DFT results

## TaMoN (P4/nmm)
r2SCAN meta-GGA results
colour parameter L*: 79
CIELAB a* (+ red, − green): 2
yellowness (b*): 10
CIE 1976 a,b chroma: 10

## cubic Laves phase TmAl2
r2SCAN meta-GGA results
colour parameter L*: 85
CIELAB a* (+ red, − green): -3
yellowness (b*): 3
CIE 1976 a,b chroma: 5

## Ti2GeC MAX phase (P63/mmc)
r2SCAN meta-GGA results
colour parameter L*: 75
CIELAB a* (+ red, − green): -1
yellowness (b*): 1
CIE 1976 a,b chroma: 2

## HoBe13 (Fm-3c)
r2SCAN meta-GGA results
colour parameter L*: 75
CIELAB a* (+ red, − green): -1
yellowness (b*): 4
CIE 1976 a,b chroma: 4

## Ca8AgSn2 (C2/m)
r2SCAN meta-GGA results
colour parameter L*: 75
CIELAB a* (+ red, − green): 3
yellowness (b*): 1
CIE 1976 a,b chroma: 3

## Sc3AuZn2 (P4/mmm)
r2SCAN meta-GGA results
colour parameter L*: 73
CIELAB a* (+ red, − green): 1
yellowness (b*): 6
CIE 1976 a,b chroma: 6

## Sr3NiGa10 (Pmmm)
r2SCAN meta-GGA results
colour parameter L*: 78
CIELAB a* (+ red, − green): 0.00
yellowness (b*): 1
CIE 1976 a,b chroma: 1

## La6SbAs2S3 (C2/m)
r2SCAN+rVV10 results
colour parameter L*: 58
CIELAB a* (+ red, − green): -4
yellowness (b*): -4
CIE 1976 a,b chroma: 6

## L21 TiMnRh2
r2SCAN meta-GGA results
colour parameter L*: 79
CIELAB a* (+ red, − green): -4
yellowness (b*): -1
CIE 1976 a,b chroma: 4

## La2Mg4PdAu (Amm2)
r2SCAN meta-GGA results
colour parameter L*: 84
CIELAB a* (+ red, − green): 0.00
yellowness (b*): 2
CIE 1976 a,b chroma: 2

## Ba2Zn15In2 (R-3m)
r2SCAN meta-GGA results
colour parameter L*: 89
CIELAB a* (+ red, − green): 1
yellowness (b*): -1
CIE 1976 a,b chroma: 1

## Ca5Au2Sb5 (C2/m)
r2SCAN+rVV10 results
colour parameter L*: 72
CIELAB a* (+ red, − green): -3
yellowness (b*): -4
CIE 1976 a,b chroma: 5

## ZrCuSiAs (P4/nmm)
r2SCAN meta-GGA results
colour parameter L*: 75
CIELAB a* (+ red, − green): -3
yellowness (b*): 4
CIE 1976 a,b chroma: 5

## YCoSiN (P4/nmm)
r2SCAN meta-GGA results
colour parameter L*: 64
CIELAB a* (+ red, − green): -4
yellowness (b*): -2
CIE 1976 a,b chroma: 4

## Sr2IrAu3Ga4 (P-4m2)
r2SCAN meta-GGA results
colour parameter L*: 83
CIELAB a* (+ red, − green): 1
yellowness (b*): 7
CIE 1976 a,b chroma: 8

## HfZr2NiIr2Ga3 (Amm2)
r2SCAN meta-GGA results
colour parameter L*: 76
CIELAB a* (+ red, − green): 4
yellowness (b*): -2
CIE 1976 a,b chroma: 4

## WMnAl2 (P4mm)
r2SCAN meta-GGA results
colour parameter L*: 79
CIELAB a* (+ red, − green): 0.00
yellowness (b*): -2
CIE 1976 a,b chroma: 2

## TiNbVIr (F-43m)
r2SCAN meta-GGA results
colour parameter L*: 84
CIELAB a* (+ red, − green): -2
yellowness (b*): -1
CIE 1976 a,b chroma: 3

## CaMg4Ge3 (P4/mmm)
r2SCAN meta-GGA results
colour parameter L*: 76
CIELAB a* (+ red, − green): 0.00
yellowness (b*): -3
CIE 1976 a,b chroma: 3

## SnBi3 (R-3m)
r2SCAN+rVV10 results
colour parameter L*: 93
CIELAB a* (+ red, − green): 0.00
yellowness (b*): -1
CIE 1976 a,b chroma: 1

## RuPdZnAl (F-43m)
r2SCAN meta-GGA results
colour parameter L*: 76
CIELAB a* (+ red, − green): -2
yellowness (b*): 2
CIE 1976 a,b chroma: 3

## ScCo2B6 (Immm)
r2SCAN meta-GGA results
colour parameter L*: 74
CIELAB a* (+ red, − green): 4
yellowness (b*): 3
CIE 1976 a,b chroma: 5

## Cu4Sn2S5 (R-3m)
r2SCAN meta-GGA results
colour parameter L*: 69
CIELAB a* (+ red, − green): -7
yellowness (b*): -6
CIE 1976 a,b chroma: 9

## TaNbCS2 (P3m1)
r2SCAN+rVV10 results
colour parameter L*: 62
CIELAB a* (+ red, − green): -3
yellowness (b*): -8
CIE 1976 a,b chroma: 9